With MACE-MPA-0 (machine-learned potential), we obtain for Ga5Ge6O30Sc7 (space group No. 1) a transverse elastic wave velocity in the polycrystal of 3.611 km s⁻¹ and a Debye characteristic temperature from elastic data of 519.4 K.

Calculations on IrRuPt8Ni2Si8 (space group Pm) with PET-OMat-S (machine-learned potential) yield a transverse elastic wave velocity in the polycrystal of 2.292 km s⁻¹ and a Debye characteristic temperature from elastic data of 314.6 K.

With WC, we obtain for ordered Al2Sn0.5Si0.5Se (space group No. 82) a transverse elastic wave velocity in the polycrystal of 2.815 km s⁻¹ and a Debye characteristic temperature from elastic data of 318.1 K.

With MACE-MPA-0 (machine-learned potential), we obtain for Au2CoNiSn8 (space group No. 139) a transverse elastic wave velocity in the polycrystal of 1.500 km s⁻¹ and a Debye characteristic temperature from elastic data of 176.3 K.

Calculations on Au3Te6Br2Cl (space group P1) with r2SCAN+D3(BJ) yield a transverse elastic wave velocity in the polycrystal of 1.223 km s⁻¹ and a Debye characteristic temperature from elastic data of 133.0 K.

With MACE-MPA-0 (machine-learned potential), we obtain for C4NOZr6 (space group No. 12) a transverse elastic wave velocity in the polycrystal of 4.905 km s⁻¹ and a Debye characteristic temperature from elastic data of 690.5 K.

Calculations on V5InB2 (space group Immm) with GGA-PBEsol yield a transverse elastic wave velocity in the polycrystal of 3.235 km s⁻¹ and a Debye characteristic temperature from elastic data of 464.7 K.

Calculations on ordered Sc2Te0.75Se2.25 (space group No. 5) with MACE-MPA-0 (machine-learned potential) yield a transverse elastic wave velocity in the polycrystal of 2.529 km s⁻¹ and a Debye characteristic temperature from elastic data of 280.4 K.

Calculations on Fe6Co (space group I4/mmm) with GGA-PBEsol yield a transverse elastic wave velocity in the polycrystal of 3.426 km s⁻¹ and a Debye characteristic temperature from elastic data of 513.0 K.

With PET-OMat-S (machine-learned potential), we obtain for Ce2CuPtIn (space group Pmc21) a transverse elastic wave velocity in the polycrystal of 1.814 km s⁻¹ and a Debye characteristic temperature from elastic data of 212.6 K.

With PET-MAD-S 1.6+D3(BJ) (machine-learned potential), we obtain for Al5AsGaP5 (space group No. 146) a transverse elastic wave velocity in the polycrystal of 4.022 km s⁻¹ and a Debye characteristic temperature from elastic data of 485.4 K.

With PET-MAD-S 1.6 (machine-learned potential), we obtain for Ba4Mo2SO7 (space group C2/m) a transverse elastic wave velocity in the polycrystal of 2.749 km s⁻¹ and a Debye characteristic temperature from elastic data of 357.5 K.